Calculated properties

* diffusion of the pair of substitutional W and a vacancy on Ta sites along the (11-21) twin boundary in WC-type TaN: DFT (PBEsol) (remark: not checked against measurements; not relaxed in its magnetic state) segregation energy referenced to the identical defect in bulk TaN (negative values favor segregation) -1.09 eV